Computed values

PBE0-1/3 run on CaGeC2O6 (R-3), on the lattice of CaSnC2O6 finished: calculated smallest direct gap = 6.604 eV, optical transition energy (median) = 10.57 eV
hybrid DFT (HSE06) run on barium hafnium selenide (Ba4Hf3Se10) (I4/mmm) finished: calculated smallest direct gap = 1.349 eV, reciprocal of the direction-averaged inverse hole effective mass = 0.624 m_e
WC run on Cu2HgSiS4 (I-42m), at 2 GPa finished: calculated smallest direct gap = 0.450 eV
mBJ run on indium aluminum antimonide (InAl5Sb6) (Pm) finished: calculated smallest direct gap = 1.650 eV
hybrid DFT (HSE06) run on strontium tungstate (P2/c), +3% uniaxial strain along [001] finished: calculated smallest direct gap = 4.805 eV
hybrid DFT (HSE06) run on Ag2SnSe2Te (Cmc21), at 1 GPa finished: calculated smallest direct gap = 0.867 eV
hybrid DFT (HSE06) run on ordered Mg0.5Zn0.5Te (Pmn21), +2% uniaxial strain along [100] finished: calculated smallest direct gap = 2.520 eV, ΔE vs. the undeformed cell = 1.790 meV/atom, σ (uniaxial, tension positive) = 0.970 GPa
DFT (PBEsol) run on NaCaHfNbO6 (F-43m) finished: calculated smallest direct gap = 2.500 eV